Calculated properties

* In2Ni4Ir2BC (space group I4/mmm): optB88-vdW average DOS within approximately ±0.2 eV of the Fermi level 0.551 states/eV per atom
* Pd2YAg (space group P4/mmm): DFT (r2SCAN) V/N 18 Å3/atom